According to PBE+D3(BJ), 3R-niobium disulfide has a heat of formation of -1.19 eV atom⁻¹. In experiments on NbS2 (phase not stated), the formation enthalpy is -356 kJ/mol (298.15 K).
At the SevenNet-0 (machine-learned potential) level, AgSbO2 (space group C2/m, no. 12) shows a heat of formation of -0.86 eV atom⁻¹.